First-principles data

Q: What does LDA give for arsenic incorporated on the carbon sublattice (3-fold site) in hexagonal TiAl₃C₃ (P6₃/mmc, #194) (1 in every 18 substituted) (remark: doubtful: it includes the strain energy of another functional's geometry)?
A: The ΔE_sub is 0.69 eV.

Task: estimate the PBEsol result for hafnium incorporated on the zirconium sublattice in tetragonal BaSrZrTiO₆ (P4₂/m, #84) (1 in every 4 substituted) (remark: doubtful).
Answer: ΔE_sub -0.22 eV

Q: What does PBEsol give for V substituting for Mo in MoO3 (Pm-3m) (1 in 8)?
A: The ΔE_sub is 0.96 eV.

Q: What does r²SCAN give for germanium incorporated on the silicon sublattice in A15 V₃Si (Pm3̄n, #223) (1 in every 8 substituted)?
A: The ΔE_sub is 0.45 eV.

Task: estimate the SevenNet-0 (machine-learned potential) result for P substituting for O (next to 1 Ta) in YScTa2O8 (P2) (1 in 16).
Answer: ΔE_sub 6.71 eV

Task: estimate the PBEsol result for silicon incorporated on the phosphorus sublattice (next to 3 Al and 1 In) in monoclinic In₅Al₃P₂Sb₆ (Pm, #6) (1 in every 4 substituted).
Answer: ΔE_sub 1.21 eV

Q: What does r²SCAN+rVV10 give for Pb substituting for In (site 2 of 3) in In3GaAlSb5 (R3m) (1 in 12) (remark: doubtful: it includes the strain energy of another functional's geometry)?
A: The ΔE_sub is 1.11 eV.

Task: estimate the SevenNet-0 (machine-learned potential) result for silver incorporated on the palladium sublattice in tetragonal PdPb₂ (I4/mcm, #140) (1 in every 8 substituted).
Answer: ΔE_sub 0.68 eV

Q: What does PBE give for Zn substituting for Mg (site 2 of 3) in MgSi (P-1) (1 in 18) (remark: doubtful: it includes the strain energy of another functional's geometry)?
A: The ΔE_sub is 0.47 eV.

Q: What does PBE+D3(BJ) give for zinc incorporated on the antimony sublattice in rhombohedral BiSbSeTe₂ (R3m, #160) (1 in every 7 substituted)?
A: The ΔE_sub is 0.42 eV.

Q: What does r²SCAN+D3(BJ) give for sulfur incorporated on the bromine sublattice (site 4 of 12) in monoclinic NaLiNb₂Br₁₂ (Pc, #7) (1 in every 24 substituted) (remark: doubtful: it includes the strain energy of another functional's geometry)?
A: The ΔE_sub is 1.99 eV.

Q: What does PBE give for aluminum incorporated on the cadmium sublattice (site 2 of 4) in monoclinic Cd₄SeTe₃ (Pm, #6) (1 in every 16 substituted) (remark: doubtful: it includes the strain energy of another functional's geometry)?
A: The ΔE_sub is 0.63 eV.

Q: What does PET-OMat-S (machine-learned potential) give for Mn substituting for Nb (3-fold site) in Ta2Nb2C3 (R3m) (1 in 8)?
A: The ΔE_sub is 1.07 eV.

Q: What does PBEsol give for gallium incorporated on the tin sublattice in orthorhombic InSnO₃Br (Pmmm, #47) (1 in every 4 substituted)?
A: The ΔE_sub is 1.65 eV.

Task: estimate the MACE-MPA-0 (machine-learned potential) result for arsenic incorporated on the sulfur sublattice in hexagonal VSSe (P6₃mc, #186) (1 in every 8 substituted) (remark: doubtful: it includes the strain energy of another functional's geometry).
Answer: ΔE_sub 1.28 eV

Task: estimate the PBE result for In substituting for Mo in TiMoN2 (P63/mmc) (1 in 8).
Answer: ΔE_sub 3.97 eV

Q: What does PBEsol give for As substituting for S in CuAl2O2S2 (Imma) (1 in 8)?
A: The ΔE_sub is 1.96 eV.

Task: estimate the PBE result for iron incorporated on the aluminum sublattice in cubic Co₃RhAl₄ (Im3̄m, #229) (1 in every 16 substituted) (remark: doubtful).
Answer: ΔE_sub 1.54 eV

Task: estimate the PBE+D3(BJ) result for chlorine incorporated on the selenium sublattice (site 2 of 3) in trigonal Ga₄TeSe₃ (P3m1, #156) (1 in every 12 substituted) (remark: doubtful).
Answer: ΔE_sub 0.47 eV

Q: What does vdW-DF-C09 give for P substituting for O (next to 3 Mg and 3 Zn) in Mg3ZnO4 (P21/m) (1 in 16) (remark: doubtful: it includes the strain energy of another functional's geometry)?
A: The ΔE_sub is 7.69 eV.

Task: estimate the r²SCAN+D3(BJ) result for bismuth incorporated on the titanium sublattice in rhombohedral TiTaCN (R3m, #160) (1 in every 13 substituted).
Answer: ΔE_sub 9.00 eV

Q: What does optB88-vdW give for indium incorporated on the magnesium sublattice (next to 10 Mg and 2 Pb) in hexagonal Mg₅Pb (P6̄2m, #189) (1 in every 30 substituted) (remark: doubtful: it includes the strain energy of another functional's geometry)?
A: The ΔE_sub is -0.08 eV.

Task: estimate the MACE-MPA-0+D3(BJ) (machine-learned potential) result for gallium incorporated on the tin sublattice in tetragonal Cu₂ZnSnS₄ (I4̄2m, #121) (1 in every 4 substituted).
Answer: ΔE_sub -0.74 eV

Task: estimate the r²SCAN result for aluminum incorporated on the molybdenum sublattice in hexagonal WMoO₂S₂ (P6̄m2, #187) ((0001) biaxial strain ε∥ = -1% (ordered-cell indexing), 1 of 4 sublattice sites) (remark: doubtful: it includes the strain energy of another functional's geometry).
Answer: ΔE_sub 1.14 eV

Task: estimate the AM05 result for tin incorporated on the gallium sublattice in trigonal InGaN₂ (P3m1, #156) (1 in every 9 substituted) (remark: doubtful: it includes the strain energy of another functional's geometry).
Answer: ΔE_sub 1.59 eV

Task: estimate the MACE-MPA-0 (machine-learned potential) result for antimony incorporated on the germanium sublattice in triclinic Si₆C₅Ge (P1, #1) (1 in every 4 substituted).
Answer: ΔE_sub 1.58 eV

Task: estimate the PBE result for zinc incorporated on the nickel sublattice in trigonal NiCuAl (P3m1, #156) (1 in every 9 substituted).
Answer: ΔE_sub 0.09 eV

Q: What does LDA give for selenium incorporated on the arsenic sublattice (site 2 of 2) in monoclinic Ga₅As₄Bi (Cm, #8) (1 in every 12 substituted) (remark: doubtful: it includes the strain energy of another functional's geometry)?
A: The ΔE_sub is 0.26 eV.

Q: What does SevenNet-l3i5 (machine-learned potential) give for aluminum incorporated on the silicon sublattice (site 1 of 4) in monoclinic GeSi₄C₄Sn (Cm, #8) (1 in every 12 substituted)?
A: The ΔE_sub is -0.16 eV.

Q: What does PBEsol give for bismuth incorporated on the tin sublattice in tetragonal SnSi₅ (I4̄m2, #119) (1 in every 5 substituted)?
A: The ΔE_sub is 0.98 eV.

Task: estimate the r²SCAN+rVV10 result for antimony incorporated on the silicon sublattice in orthorhombic MnSiN₂ (Pna2₁, #33) (1 in every 8 substituted) (remark: doubtful: it includes the strain energy of another functional's geometry).
Answer: ΔE_sub 6.30 eV

Task: estimate the PBE result for As substituting for Ge (site 4 of 5) in Ge5Si3 (P3m1) (1 in 45) (remark: doubtful).
Answer: ΔE_sub 0.33 eV